First-principles data

- W2MoS3Se3 (Cm, #8): PBEsol (remark: doubtful: it includes the strain energy of another functional's geometry) formation energy -0.8 eV per atom
- alpha-cristobalite SiO2 (P41212), Ge substituting for Si, 1 in 8: PBEsol substitution energy 3.7 eV
- GaSe(11-20) slab (P63/mmc, #194), 7.7 Å thick film: PBE mean distance to the nearest neighbour 2.595 Å, distance between the film's outermost nuclei 7.056 Å, shortest distance between two atoms 2.464 Å
- Ta(001) slab (Pm-3n, #223), 3.3 Å thick film: revPBE density of states within about 0.2 eV of the Fermi level 1.868 states/eV per atom
- HfTiN2 (P-6m2, #187), neutral N vacancy (V_N), 36-site supercell: PBEsol density of states within about 0.4 eV of the Fermi level 0.311 states/eV per atom
- Pb, (0001) slab, ca. 15 Å thick, outermost lead exchanged for germanium: PBE density of states within about 0.2 eV of the Fermi level 0.547 states/eV per atom
- CsSrBr3(100) slab (Pnma, #62), 16.8 Å thick film: PBE+D4 (remark: doubtful: it includes the strain energy of another functional's geometry) surface energy 0.3 J/m²
- YPbPS, (110) slab, thickness ≈ 12 Å, indices referred to the ordered cell: revPBE (remark: doubtful) work function 3.2 eV
- CdHgTe2 (R3m, #160), neutral Hg vacancy (V_Hg) (site 1 of 2), 32-site supercell: PBE+D3 theoretical widest gap near the Fermi level 0.230 eV, theoretical gap between filled and empty levels 0.000 eV
- Li2TiO3(010) slab (Immm, #71), 5.9 Å thick film: PBEsol+U electron affinity 3.4 eV
- SrCu2Sb2(110) slab (P4/nmm, #129), 4.5 Å thick film: PBEsol surface energy 0.7 J/m²
- CrMn2O6 (Cmce, #64): LDA+U magnetic moment 0.9 μB per atom
- SnPtSe4 (P2/m, #10), Bi-for-Se substitution (Bi_Se) (next to 1 Pt and 2 Sn), site fraction 1/16: PBEsol density of states within about 0.4 eV of the Fermi level 0.277 states/eV per atom
- PtAu (R-3m, #166): PBE lattice constant a 2.848 Å, lattice constant c 14.24 Å, density 19.53 g/cm³, mean distance to the nearest neighbour 2.848 Å, shortest distance between two atoms 2.848 Å
- Co, (0001) slab, ca. 8 Å thick, outermost cobalt exchanged for nickel: PBEsol magnetic moment 1.2 μB per atom
- Co2NiCu(100) slab (I4/mmm, #139), 6.9 Å thick film: PBEsol theoretical band gap 0.0 eV